At the r²SCAN molecular dynamics level, the recoil ejection of Zr from the surface of m-ZrO$_{2}$($\bar{1}$11) (bare, then O exchanged for 2 Cl, 3.0/nm²) (kick along the outward normal to the Zr atom, which has 4 Zr-O and 2 Zr-Cl bonds to the surface and lies 2.35 Å below the highest atom, 1.33 nm² cell at 0 K, one trajectory after a recoil of 20.5 eV, the departing fragment being the kicked atoms with any ligands that hung on them, less any that have broken away) (remark: may be off, as the trajectory didn't conserve energy well) shows a restoring force on the departing fragment at 8.25 fs of 6.90 eV/Å, a restoring force on the departing fragment at 17.34 fs of 7.33 eV/Å, a restoring force on the departing fragment at 25.81 fs of 6.05 eV/Å, a restoring force on the departing fragment at 37.09 fs of 6.80 eV/Å, a restoring force on the departing fragment at 51.83 fs of 5.82 eV/Å and a restoring force on the departing fragment at 69.99 fs of 6.87 eV/Å.
At the r²SCAN on r²SCAN+rVV10 geometries level, a Br atom (bonded to 2 Hf of the surface) of reacted Br2 (split into Br (on Hf) and Br (on O)) on clean ($\bar{1}$11)-oriented monoclinic HfO$_{2}$ surface (adsorbate coverage of 0.76 per nm²) (remark: other products may be lower) shows a ground-state q$_{Bader}$(Br) of -0.67 e, a Bader charge of Br with the core hole (hole charge included) of 0.06 e and a change in adsorbate Bader electron population from the ground state to the core-hole state (overestimates electron transfer) of 0.25.
According to r²SCAN+rVV10, the etch step (*O)3SiF + HF(g) + NH3(g) → (*O)2SiF2 + *OH + NH3(g) (HF breaking the Si-O back bond, with NH3 as the proton's relay) on amorphous SiO$_{2}$ with 1.4 × 10¹⁴ free OH groups/cm² (Si center, neighbors before reaction F (1.58 Å), O (1.62 Å), O (1.64 Å) and O (1.66 Å), scission of the 1.66 Å bond, 1.45 nm² cell) (remark: one patch of a glass that a learned potential made; one site of one small amorphous model; the saddle covers only a later part of the step; the surface is metastable, as it has a lower form) has a zero-point correction to the activation barrier (from the start of the path) of -0.05 eV and a ΔE$_{ZPE}$ of the transition state vs. separated reactants of 0.23 eV.
According to HSE, an O vacancy near the a-Al$_{2}$O$_{3}$/ZnO(11$\bar{2}$0) interface (1.7 Å from interface 1 in a-Al$_{2}$O$_{3}$, coordinated by 3 Al) (remark: one site in one model; one charge is only metastable; this method missed its lab check) has a (+1/0) charge transition level above the VBM of ZnO of 2.77 eV, a thermodynamic transition level (+1/0), energy below the conduction band edge of ZnO of -0.25 eV, an E$_{t}$ − E$_{v}$ (+1/0), a-Al$_{2}$O$_{3}$ of 2.61 eV and an energy from the +1/0 transition level up to the amorphous Al$_{2}$O$_{3}$ CBM of 2.83 eV.
At the PBEsol ΔSCF on r²SCAN+rVV10 geometries level, a C atom (in C9H17HfN2; bonded to H, 2 C and Hf; one of 5 alike) of reacted HfCp(NMe2)3 (split into C9H17HfN2 (on Al and N) and C2H6N (on Al)) on bare AlN(10-10) (coverage 0.59 per nm²) (remark: not checked against measurements; other products may be lower) shows a C 1s core-level shift (CLS) referenced to the C atom with H, 2 C and Hf neighbors in an isolated HfCp(NMe2)3 molecule of 0.13 eV.
According to r²SCAN+rVV10, a C atom (bonded to H and 2 C, and to O of the surface) of intact adsorbed CpH on (2×2)-O_fcc/Ir(111) at θ_O = 0.25 (adsorbate coverage of 0.98 per nm²) (remark: a bond of the surface opens) has a C-H bond distance of 1.09 Å, a minimum C–C bond length of 1.54 Å, a length of the longest carbon–carbon bond of 1.55 Å, a distance from adsorbate C to the bonded surface O atom of 1.43 Å and a Δz above the uppermost heavy atom of the adsorbate-free surface of 1.4 Å.
According to r²SCAN+rVV10, the etch step (*Ge)GeHF2 + HF(g) → *GeH + GeHF3(g) (HF breaking the last Ge-Ge back bond) on Ge(111) with a monolayer of H (one on each outermost Ge atom) (1.25 nm² supercell) has a Ge-F distance at the transition state (a bond that the reaction forms) of 2.00 Å, a Ge-H distance at the transition state (a bond that the reaction forms) of 1.79 Å, a scissile F–H bond length in the transition structure of 1.34 Å, a scissile Ge–Ge bond length in the transition-state geometry of 2.77 Å and a lower bound on the imaginary frequency of the transition state of 967 cm^-1.
At the GGA-PBEsol level, the band of the W-O stretch of O bonded to C and W (mixed with the symmetric W-C stretch of C bonded to O, Ru and two W; one mode per cell) at the reacting site after the step Ru(dmbd)(CO)3 → Ru(dmbd)(CO)2* + CO* (dmbd = 2,3-dimethylbutadiene) on clean W(110) (1.1 nm² supercell) (remark: the product may have lower forms) shows a mean internuclear distance r of the bonds taking part in the stretch of 2.105 Å.
According to r²SCAN+rVV10, the band of the O-H stretch of hydrogen-bonded OH bonded to two Al (the higher in wavenumber of 2 such; one mode per cell) at the reacting site after the step O-H* + O-HfCl3* → (O)2HfCl2* + HCl (earlier: HfCl4 binds at O-H and loses Cl as HCl) on α-Al$_{2}$O$_{3}$(0001) (hydroxylated, bridging OH: 15.3 nm⁻²) (1.4 nm² supercell) (remark: such values missed their lab check in r2SCAN+rVV10; the product may have lower forms; rough for a hydrogen-bonded group) has a fundamental frequency in the Morse oscillator model of 3454 cm^-1.
According to PBEsol on HSE06 geometries, Al on Si's site next to Si on N's site in β-Si3N4 [P63/m] (charge +1, spin 1/2, on the N site with 3 Si at a mean 1.73 Å, about C1 symmetry, nucleus: Al with 3 N at 1.77 to 1.79 Å and 1 Si at 2.49 Å, part of the defect, 2.49 Å from the atom with the most spin) (remark: this charge is never the stable one) has a ²⁷Al quadrupolar coupling constant of 23.2 MHz and an atomic spin population (Voronoi partitioning) of 0.088 electrons.
At the LAK on r²SCAN geometries level, an O atom (bonded to 3 Ga; 1.69 Å from the defect) at an O vacancy with one H 4.0 Å away (charge +1; as H on metal; the missing O was bonded to 3 Ga; the metals nearest to the vacant site are Ga at 1.7 Å, Ga at 2.1 Å, Ga at 2.4 Å, Ga at 3.0 Å and Ga at 3.4 Å) in a-GaZnO (Ga:Zn = 5:1) (remark: such values missed their lab check; a learned potential made the glass; includes a lasting rearrangement of the glass) shows a ¹⁷O quadrupolar coupling constant C_Q of 6.29 MHz.
According to DD-PBE0, F on O's site in amorphous InGaZnO4 (at an O site originally bonded to Zn at 1.92 Å, Zn at 1.95 Å, In at 2.09 Å, Zn at 2.22 Å) (remark: a learned potential made the glass; not checked against measurements; one site in one model) has a Fermi level, counted upwards from the conduction band minimum, at which the ion takes two electrons and parts into a neutral O vacancy and a distant ion (charge +1) of 0.04 eV.
At the r²SCAN level, Ru replacing In (Ru$_{\mathrm{In}}$) in c-In$_{2}$O$_{3}$ (6-fold O-coordinated In site, mean distance 2.18 Å, total magnetic moment 3 μB for q = +2 and 2 μB for q = +1) (remark: this method missed its lab check) shows an ε(2+/+) − E$_{v}$ of 0.96 eV and an E$_{c}$ − ε(2+/+) of 0.71 eV.
According to HSE06 (partly with r²SCAN force constants) + T-matrix, Si on In's site in zinc-blende InP [F-43m] (charge +1) (remark: not checked against measurements; the defect's scattering is probably a little low; a charged defect's resonance can depend on the cell's size) has a f$_{res}$,min from the phonon scattering phase shifts, sharp or broad resonance of 3.2 THz.
According to GGA-PBEsol, As at the Σ3 (111)[1-10] symmetric tilt grain boundary in bcc Mo (one solute atom per 0.69 nm²) (remark: only its sign in r2SCAN was checked against measurements) has an effect of solute on work of separation, per solute atom, Rice-Wang (positive = cohesion-enhancing, negative = embrittling), ground-state solute site on either fracture surface of -1.49 eV.
According to HSE, an O vacancy with added N near the interface of monoclinic HfO$_{2}$(001) on amorphous SiO$_{2}$ (distance to interface 1 = 1.5 Å, in m-HfO$_{2}$) (remark: one site in one model; this method missed its lab check) has an isotropic 14N hyperfine parameter at the most spin-polarized atom in charge state +2 of 20.9 MHz.
According to r²SCAN+rVV10, the band of the symmetric C-H stretch of CH3 bonded to O (one mode per cell) at the reacting site before the step OMe* → H2C=O* + H* (earlier: OMe is adsorbed alone) on clean Ru(0001) (1.0 nm² supercell) has a mean internuclear distance r of the bonds taking part in the stretch of 1.093 Å and a bond-projected interatomic force constant in Cartesian coordinates of 30.0 eV/Å².
According to r²SCAN, Cu_Al at the Al core of the 90° Shockley partial dislocation in AlAs [#216] (Burgers vector 1/6⟨112⟩, line along ⟨110⟩, glide plane (111), core structure: glide set, with the double-period reconstruction, one defect per 16.1 Å of line) has a d$_{NN}$(Cu) at the dislocation core, q = +2 of 2.33 Å, a Löwdin charge on Cu at the dislocation core in charge state +2 of 0.72 e, a core-centre distance of the minimum-energy site, charge +2 of 0.9 Å and a percentage excess in Voronoi volume, in the pristine core, at its preferred site in charge state +2 of 1.8 %.
At the r²SCAN level, the N-N pair (N$_{\mathrm{O}}$–N$_{\mathrm{O}}$) in cubic Y$_{2}$O$_{3}$ [#206] (charge +3, C1 symmetry, local vibrational mode: the only one, mainly a stretch of N-N) (remark: its lab check passed, but had no case like this) shows a wave number within the harmonic approximation of 1880 cm^-1 and a harmonic frequency with ¹⁵N substituted for ¹⁴N at both N atoms of the defect of 1817 cm^-1.
At the GGA-PBEsol level, the band of the scissor of GeH2 bonded to two Ge (one mode per cell) at the reacting site after the step Ge2H6(g) → Ge2H5* + H* (at the two atoms of one dimer (bare Si and bare Ge)) on otherwise H-covered Si(001)-2×1 (2.4 nm² cell) (remark: the product may have lower forms) shows a wave number (harmonic) of 822 cm^-1.
At the GGA-PBEsol level, W at the coincidence heterointerface formed by Ta-terminated trigonal Ta$_{2}$N(0001) and Cu(111) (one solute atom per 0.72 nm², with Ta$_{2}$N strained -1.2% and -1.2% to fit a 13:9 surface-cell match at 13.9° rotation) (remark: the same calculation in r2SCAN missed its lab check; an idealized interface, with no sites tried inside the Ta2N; the conductor would break within itself first) shows a Rice-Wang change in work of separation per solute atom, solute on the Cu fracture surface (negative if embrittling) of 0.80 eV.
According to HSE, F on O's site next to Sc on Hf's site in HfZrO4 [Pc] (polar orthorhombic phase, Hf and Zr in alternate (001) planes, charge -1, spin 1/2, on the O site with 2 Hf and 1 Zr at a mean 2.11 Å, about C1 symmetry, nucleus: Zr with 7 O at 2.06 to 2.26 Å, 3.52 Å from the atom with the most spin) (remark: hardly checked against measurements for such a metal; much of the isotropic part may be the PAW potential's error; the isotropic part is numerically unsure by about 3 MHz; the orbital term is left out, and may be large; the isotropic part lacks core polarization) has a smallest-magnitude principal value of the ⁹¹Zr hyperfine tensor of -11.8 MHz, a ⁹¹Zr hyperfine interaction tensor eigenvalue of second-largest magnitude of -14.6 MHz and a largest-magnitude principal value of the ⁹¹Zr hyperfine tensor of -15.6 MHz.
At the r²SCAN level, As on Si's site next to vanadium (V, which isn't a vacancy) on Si's site in 4H-SiC [P63mc] (on the hexagonal site of Si and the quasi-cubic site of Si, net spin 0 μB at charge +2 and 1 μB at charge +1) (remark: the pair isn't bound at some charges; such values missed their lab check) shows an emission linewidth at 0 K for electron capture by the +2 charge state of 0.37 eV.
According to r²SCAN, an O atom (bonded to 2 In and 1 Ga; 3.44 Å from the defect) at an O vacancy (charge 0; the missing O was bonded to 1 In, 1 Ga and 1 Zn; nearest metals In at 1.8 Å, Ga at 2.5 Å, Zn at 2.6 Å, Zn at 2.7 Å and In at 3.3 Å) in amorphous oxide with a metal composition of In:Ga:Zn = 3:2:1 (remark: such values missed their lab check; a learned potential made the glass; it may ionize in a larger cell) has a ¹⁷O quadrupolar coupling constant C_Q of 5.62 MHz and an asymmetry parameter of the nuclear quadrupole interaction of 0.48.
According to ωB97M-V/SMD//B3LYP-D4, the H$_{3}$O⁺-promoted hydrolysis of the Si–N bond of the Si3N4 model cluster SiF$_{3}$-N(SiH$_{3}$)$_{2}$ in water (2 extra explicit H2O, [etchant] = 1 M, associative pathway) (remark: this method missed its lab check; ωB97M-V's Si-N barriers are far below those from measured etch rates) has a gas-phase electronic contribution to the activation free energy at 25 °C of 19.3 kJ/mol, a solvation part of ΔG$_{act}$ (continuum model, T = 25 °C) of -10.2 kJ/mol, a ZPE correction to the activation free energy at 25 °C of 6.6 kJ/mol, a thermal enthalpy term in the activation free energy at 25 °C of -4.5 kJ/mol and a ΔG‡ − ΔH‡ at 25 °C (entropic term, −TΔS‡) of 62.8 kJ/mol.
At the harmonic transition-state theory on RPBE//rev-vdW-DF2 level, the reaction Ru(C6H6)(chd)* → Ru(chd)* + C6H6* on Al-terminated RuAl(100) precovered with 6.2 CH3 per nm² (1.61 nm² cell, chd: 1,3-cyclohexadiene) (remark: may be too fast, as any rise to the separated fragments isn't counted; the reactant is unbound in this method, so this means little) shows a log10(k$_{f}$/s⁻¹) at 200 °C of -17.6, a log10(k$_{f}$/s⁻¹) at 300 °C of -12.4 and a log10(k$_{f}$/s⁻¹) at 400 °C of -8.8.
According to r²SCAN + T-matrix and Boltzmann transport, S replacing O (S$_{\mathrm{O}}$) in α-Ga$_{2}$O$_{3}$ [#167] (neutral point defects, number density 1·10²⁰ cm⁻³) (remark: this method missed its lab check) has an average phonon-defect scattering rate at 1.5 THz of 1.1 ns⁻¹, an average phonon-defect scattering rate at 2 THz of 4.3 ns⁻¹, an average phonon-defect scattering rate at 3 THz of 80 ns⁻¹, an average phonon-defect scattering rate at 4 THz of 89 ns⁻¹, an average phonon-defect scattering rate at 6 THz of 78 ns⁻¹ and an average phonon-defect scattering rate at 8 THz of 120 ns⁻¹.
At the PBE0-D3(BJ)//ωB97X-D3(BJ) level, the gas-phase protolysis Ta(OH)2Br3 + H2O → Ta(OH)3Br2 + HBr (remark: the same calculation in ωB97M-V missed its lab check on transition metals' reaction enthalpies) shows a heat of reaction ΔH at 298 K of 4.6 kJ/mol.
According to LDA on PBEsol geometries, randomly placed Mg atoms on Al sites in CuAl2 [I4/mcm] (6.2 per 100 lattice sites, or 9% of the Al sites) has a density of states at the Fermi level of 0.35 states/(eV atom).
According to r²SCAN+rVV10, polar o-phase HfO$_{2}$ (Pca21, No. 29) with anion-site fractions of 1.56% N and 1.56% F (uniform switching with interconversion of polar and spacer layers, Hf$_{32}$O$_{62}$NF supercell, no external stress) (remark: not checked against measurements) has an energy of the switched state referenced to the as-built state, dopants staying on the same sites of 26.1 meV per formula unit and a spontaneous polarization P$_{s}$ (half the switched charge along c) of 53.0 μC/cm2.
According to r²SCAN+rVV10, the ligand transfer O* + BBr3 → O-BBr2* + Br*, which hands Br to a top Sn atom (originally bonded to 5 O) on pristine rutile SnO$_{2}$(110) (surface unit cell of 1.29 nm²) (remark: sensitive to the slab's thickness) has a zero-point correction to the adsorption energy before reaction of 0.02 eV and a ZPE(product) − ZPE(separated reactants) of 0.04 eV.
According to r²SCAN+rVV10, the etch step Cl(g) → Cl (on its neighbour Si), with none of the surface's bonds parted (the first reaction of Cl• near the Ge-Si back bond of (*Si)2(*SiCl)GeCl) on Si0.5Ge0.5(100)-(2×1), with one Cl on each dimer atom (near the site: one Si atom starts bonded to Si at 2.35, Ge at 2.38, Ge at 2.40, Ge at 2.40 Å, 1.22 nm² cell) (remark: its electronic state is in doubt; one random arrangement of the alloy; the etchant has already bound at the start; the saddle may be that of another motion; without the halogen atom's spin-orbit coupling) has a ZPVE correction to the saddle-point energy relative to isolated reactants of 0.01 eV.